{"compound": "Cr(acac)3 adsorbed on α-cristobalite SiO2(101) with 4.9 single silanols per nm²", "system": "coverage 0.61 per nm², intact", "method": "r2SCAN+rVV10", "shortest O-H···O hydrogen bond length, from surface H to acceptor O [Å]": 1.75, "largest change in chromium-oxygen bond length on adsorption [Å]": 0.021, "largest change in carbon-oxygen bond length on adsorption [Å]": 0.019}